ScTlCaN₂ [R3m]; TPSS (remark: doubtful: it includes the strain energy of another functional's geometry); formation energy per atom: -0.8 eV per atom
VTa₃Se₁₀ [Amm2]; DFT (r2SCAN); harmonic mean of the directional hole effective masses: 0.712 m0
Ga₄AsN₃ [Cm]; DFT (PBEsol); formation energy per atom: -0.3 eV per atom
Al7GaP4As4 [Pmm2]; GFN1-xTB (tight binding); min. optical phonon freq. at Γ (imag. as negative): 68.56 1/cm
SrEuO₂ [P4/mmm]; hybrid DFT (HSE06); net magnetic moment μ: 1.8 μB per atom
Ga₂In₂SSe₃ [P3m1]; PBEsol+D3; harmonic mean of the directional hole effective masses: 0.140 m0
ordered MnSe₀.₅Te₀.₅ [P6̄m2]; DFT (PBE); volume: 21 Å3/atom
ordered Ga₀.₈Al₀.₂As [I4̄m2]; MACE-MPA-0+D3(BJ) (machine-learned potential) (remark: without LO-TO splitting); highest Γ-point phonon frequency: 351 1/cm